Simulation summary

ScY₂MgC (space group #123), neutral missing carbon atom, 30-site supercell | r2SCAN | mean radial displacement of the defect's first coordination shell (positive outward) 0.080 Å | maximum change in position of a host atom 0.081 Å
Co₂MnMo (space group #123), neutral missing molybdenum atom, 32-site supercell | r2SCAN (remark: doubtful) | mean radial displacement of the defect's first coordination shell (positive outward) -0.058 Å | maximum change in position of a host atom 0.129 Å
Ga₈In₂P₅Sb₅ (space group #8), neutral missing gallium atom (site 8 of 8), 40-site supercell | r2SCAN | mean radial displacement of the defect's first coordination shell (positive outward) -0.476 Å | maximum change in position of a host atom 1.903 Å
Mg₂SeTe (space group #160), neutral missing selenium atom, 52-site supercell | HSE06 | mean radial displacement of the defect's first coordination shell (positive outward) -0.182 Å | maximum change in position of a host atom 0.505 Å